According to r2SCAN+rVV10, orthorhombic Cs2LiScBi2 in Ibam has a first-neighbor distance r(Sc–Bi) of 2.93 Å, a first-neighbor distance r(Li–Bi) of 3.04 Å and a first-neighbor distance r(Cs–Bi) of 3.86 Å.
According to r2SCAN meta-GGA, Sr3IrAu in C2/m has a ρ_calc of 6.49 g cm⁻³.
At the r2SCAN+rVV10 level, orthorhombic TbTeI in Pmmn shows a ΔHf of -1.65 eV per atom.
According to r2SCAN meta-GGA, Tb3ReB7 in Cmcm has a volume of 12.0 Å³ per atom.